DFT results

- bixbyite In2O3, Zn_In-Mo_In, defect charge +2, In site with CN = 6, host d(In–O) = 2.13–2.23 Å: r2SCAN meta-GGA (remark: such values missed their lab check) initial-state ΔBE(O 1s) vs. defect-free crystal (single atom at r = 3.0 Å from defect center) 1.54 eV, oxygen 1s initial-state core-level shift (CLS) in binding energy with respect to the pristine crystal, for the one atom with the lower value among 2 inequivalent types 3.4 Å from the center of the defect 0.33 eV, initial-state chemical shift of the oxygen 1s binding energy, referenced to the perfect lattice, for the atom with the higher value of 2 distinct kinds lying 3.4 Å from the centre of the defect 1.27 eV, initial-state ΔBE(O 1s) vs. defect-free crystal (single atom at r = 3.9 Å from defect center) 0.93 eV
- monoclinic ZrO2 (space group P21/c), C on O's site next to Sr on Zr's site, charge 0, on the O site with 3 Zr at 2.05 to 2.16 Å: r2SCAN meta-GGA (remark: such values missed their lab check) initial-state ΔBE(O 1s) vs. defect-free crystal (single atom at r = 3.1 Å from defect center) 0.24 eV, oxygen 1s initial-state core-level shift (CLS) in binding energy with respect to the pristine crystal, for the one atom with the lower value among 2 inequivalent types 3.2 Å from the center of the defect -0.43 eV, initial-state chemical shift of the oxygen 1s binding energy, referenced to the perfect lattice, for the atom with the higher value of 2 distinct kinds lying 3.2 Å from the centre of the defect -0.34 eV, initial-state O 1s core-level shift (CLS) in binding energy vs. pristine bulk, mean over 2 atoms 3.8 Å from the defect centre -0.51 eV
- monoclinic Ga2O3, In_Ga-In_Ga, defect charge 0, Ga site with CN = 6, host d(Ga–O) = 1.94–2.07 Å: r2SCAN meta-GGA (remark: such values missed their lab check) initial-state O 1s core-level shift (CLS) in binding energy vs. pristine bulk, mean over 2 atoms 1.5 Å from the defect centre -0.07 eV, initial-state O 1s core-level shift (CLS) in binding energy vs. pristine bulk, mean over 2 atoms 2.5 Å from the defect centre -0.06 eV, initial-state O 1s core-level shift (CLS) in binding energy vs. pristine bulk, mean over 2 atoms 2.6 Å from the defect centre -0.05 eV, initial-state O 1s core-level shift (CLS) in binding energy vs. pristine bulk, mean over 4 atoms 3.4 Å from the defect centre -0.12 eV, initial-state O 1s core-level shift (CLS) in binding energy vs. pristine bulk, mean over 2 atoms 3.7 Å from the defect centre 0.09 eV, initial-state O 1s core-level shift (CLS) in binding energy vs. pristine bulk, mean over 2 atoms 4.7 Å from the defect centre 0.17 eV
- alpha-Al2O3, V_O-La_Al, charge state +2: r2SCAN meta-GGA (remark: such values missed their lab check) initial-state ΔBE(O 1s) vs. defect-free crystal (single atom at r = 1.7 Å from defect center) 0.73 eV, initial-state ΔBE(O 1s) vs. defect-free crystal (single atom at r = 1.9 Å from defect center) 1.08 eV, initial-state ΔBE(O 1s) vs. defect-free crystal (single atom at r = 2.2 Å from defect center) 0.27 eV, initial-state ΔBE(O 1s) vs. defect-free crystal (single atom at r = 2.5 Å from defect center) -0.02 eV, initial-state ΔBE(O 1s) vs. defect-free crystal (single atom at r = 2.6 Å from defect center) 0.49 eV, initial-state ΔBE(O 1s) vs. defect-free crystal (single atom at r = 2.8 Å from defect center) 0.81 eV
- hexagonal La2O3 (space group P-3m1, trigonal), Si_La-N_O, charge state -2, at the O site with 6 La neighbors at 2.73 Å: r2SCAN meta-GGA (remark: such values missed their lab check) initial-state O 1s core-level shift (CLS) in binding energy vs. pristine bulk, mean over 2 atoms 1.9 Å from the defect centre 0.18 eV, initial-state ΔBE(O 1s) vs. defect-free crystal (single atom at r = 3.5 Å from defect center) -0.51 eV, initial-state ΔBE(O 1s) vs. defect-free crystal (single atom at r = 3.6 Å from defect center) -0.51 eV, oxygen 1s initial-state core-level shift (CLS) in binding energy with respect to the pristine crystal, for the one atom with the lower value among 2 inequivalent types 3.8 Å from the center of the defect -0.58 eV, initial-state chemical shift of the oxygen 1s binding energy, referenced to the perfect lattice, for the atom with the higher value of 2 distinct kinds lying 3.8 Å from the centre of the defect -0.25 eV, initial-state ΔBE(O 1s) vs. defect-free crystal (single atom at r = 4.2 Å from defect center) -0.47 eV
- rhombohedral perovskite LaAlO3, H_i-Ca_La, charge state 0: r2SCAN meta-GGA (remark: such values missed their lab check) initial-state ΔBE(O 1s) vs. defect-free crystal (single atom at r = 4.1 Å from defect center) 0.16 eV
- monoclinic HfO2 (space group P21/c, monoclinic), V_O-Ca_Hf, defect charge -2, O site with CN = 3, host d(O–Hf) = 2.04–2.14 Å: r2SCAN meta-GGA (remark: such values missed their lab check) initial-state ΔBE(O 1s) vs. defect-free crystal (single atom at r = 3.2 Å from defect center) -0.85 eV, oxygen 1s initial-state core-level shift (CLS) in binding energy with respect to the pristine crystal, for the one atom with the lower value among 2 inequivalent types 3.3 Å from the center of the defect -0.81 eV, initial-state chemical shift of the oxygen 1s binding energy, referenced to the perfect lattice, for the atom with the higher value of 2 distinct kinds lying 3.3 Å from the centre of the defect -0.38 eV, initial-state ΔBE(O 1s) vs. defect-free crystal (single atom at r = 3.5 Å from defect center) -0.30 eV, initial-state ΔBE(O 1s) vs. defect-free crystal (single atom at r = 4.0 Å from defect center) -0.31 eV
- C-type Y2O3, V_Y-Zr_Y, net charge -2, on 6-fold Y (Y–O distance 2.28 Å) and 6-fold Y (Y–O distances 2.25 to 2.33 Å) sites: r2SCAN meta-GGA (remark: such values missed their lab check) initial-state ΔBE(O 1s) vs. defect-free crystal (single atom at r = 1.5 Å from defect center) -0.72 eV, initial-state ΔBE(O 1s) vs. defect-free crystal (single atom at r = 1.6 Å from defect center) -0.56 eV, initial-state ΔBE(O 1s) vs. defect-free crystal (single atom at r = 2.9 Å from defect center) -0.20 eV, oxygen 1s initial-state core-level shift (CLS) in binding energy with respect to the pristine crystal, for the one atom with the lower value among 2 inequivalent types 3.0 Å from the center of the defect -1.21 eV, initial-state chemical shift of the oxygen 1s binding energy, referenced to the perfect lattice, for the atom with the higher value of 2 distinct kinds lying 3.0 Å from the centre of the defect -0.34 eV, oxygen 1s initial-state core-level shift (CLS) in binding energy with respect to the pristine crystal, for the one atom with the lower value among 2 inequivalent types 3.3 Å from the center of the defect -1.21 eV
- anatase TiO2, Y_Ti-Mg_Ti, charge state -1: r2SCAN meta-GGA (remark: such values missed their lab check) initial-state ΔBE(O 1s) vs. defect-free crystal (single atom at r = 0.9 Å from defect center) 1.82 eV, initial-state ΔBE(O 1s) vs. defect-free crystal (single atom at r = 2.3 Å from defect center) 1.73 eV, initial-state O 1s core-level shift (CLS) in binding energy vs. pristine bulk, mean over 2 atoms 2.6 Å from the defect centre -0.43 eV, initial-state ΔBE(O 1s) vs. defect-free crystal (single atom at r = 2.7 Å from defect center) -0.49 eV, initial-state O 1s core-level shift (CLS) in binding energy vs. pristine bulk, mean over 2 atoms 2.9 Å from the defect centre -0.28 eV, initial-state ΔBE(O 1s) vs. defect-free crystal (single atom at r = 3.0 Å from defect center) -0.33 eV
- ordered Hf0.5Zr0.5O2 (space group Pc, monoclinic), Ti_Hf-N_O, ferroelectric orthorhombic phase with alternating (001) planes of Hf and Zr, q = +3, at the O site neighboring 2 Hf at 2.04–2.13 Å and 1 Zr at 2.17 Å: r2SCAN meta-GGA (remark: such values missed their lab check) initial-state O 1s BE shift vs. pristine bulk (one atom at 3.1 Å from the defect center, highest-valued of 3 distinct environments there) 0.70 eV, oxygen 1s initial-state core-level shift (CLS) in binding energy with respect to the pristine crystal, for the one atom with the lower value among 2 inequivalent types 3.2 Å from the center of the defect 0.43 eV, initial-state chemical shift of the oxygen 1s binding energy, referenced to the perfect lattice, for the atom with the higher value of 2 distinct kinds lying 3.2 Å from the centre of the defect 0.57 eV, initial-state ΔBE(O 1s) vs. defect-free crystal (single atom at r = 3.4 Å from defect center) 0.48 eV, oxygen 1s initial-state core-level shift (CLS) in binding energy with respect to the pristine crystal, for the one atom with the lower value among 2 inequivalent types 3.5 Å from the center of the defect 0.42 eV, initial-state chemical shift of the oxygen 1s binding energy, referenced to the perfect lattice, for the atom with the higher value of 2 distinct kinds lying 3.5 Å from the centre of the defect 0.66 eV
- zircon-type HfSiO4, Si_Hf-La_Hf, charge state -1: r2SCAN meta-GGA (remark: such values missed their lab check) initial-state ΔBE(O 1s) vs. defect-free crystal (single atom at r = 3.1 Å from defect center) -0.48 eV, initial-state ΔBE(O 1s) vs. defect-free crystal (single atom at r = 3.2 Å from defect center) 0.31 eV, initial-state ΔBE(O 1s) vs. defect-free crystal (single atom at r = 3.4 Å from defect center) 0.45 eV, initial-state ΔBE(O 1s) vs. defect-free crystal (single atom at r = 3.5 Å from defect center) -0.48 eV, initial-state ΔBE(O 1s) vs. defect-free crystal (single atom at r = 3.6 Å from defect center) -1.00 eV, oxygen 1s initial-state core-level shift (CLS) in binding energy with respect to the pristine crystal, for the one atom with the lower value among 2 inequivalent types 3.7 Å from the center of the defect -1.26 eV